Within r2SCAN+rVV10, tribarium silicate (Ba3SiO5) (I4/mcm, no. 140) is found to have an elongation of the Wulff shape of 1.08, a flatness of the minimum-surface-energy crystal shape of 1, a surface area fraction of the dominant form on the equilibrium crystal shape of 49 %, a weighted surface energy γ̄ (Wulff shape) of 0.97 J m⁻², an E_f of a 5 nm nanoparticle of -3.101 eV per atom and a Wulff shape sphericity Ψ of 0.932.